Calculated properties

crystal; symmetry; system; theory; remark; result
ScTaO4; Pnc2; missing scandium atom; r²SCAN with HSE06 band edges; further charges may be stable; "unpaired electrons (charge +2) 1; unpaired electrons (charge 0) 1; unpaired electrons (charge -3) 0.00"
Mg2HgCdS4; I-42m; indium substitutional on cadmium; HSE; -; "transition level above valence band (+1/0) 2.55 eV; transition level below conduction band (+1/0) 0.04 eV"
Ca4(CN2)N2; Pnma; interstitial Ca; r²SCAN with HSE06 band edges; further charges may be stable; "transition level above valence band (+2/0) 1.51 eV; transition level below conduction band (+2/0) 1.28 eV"
Cu2GaAlTe4; I-4; (001) facet, terminated by Cu (out of CuGa) over 2 Te, from the bulk band edges; HSE; -; electron affinity 4.5 eV
cubic Ag2O; Pn-3m; (221) surface, ending in half a plane of Ag over O, from the bulk band edges; r²SCAN; -; electron affinity 5.0 eV
Zn2TiO4; Imma; (101) surface, ending in half a plane of Zn over Zn and 4 O, from the bulk band edges; r²SCAN; -; electron affinity 3.0 eV
Ba2GeP2; P21/c; (010) facet, terminated by Ge over 2 P, from the bulk band edges; HSE; -; electron affinity 2.9 eV
24R-SiC; -; -; r²SCAN with HSE06 band edges; -; "p type limit above valence band -0.64 eV; n type limit below conduction band -1.85 eV"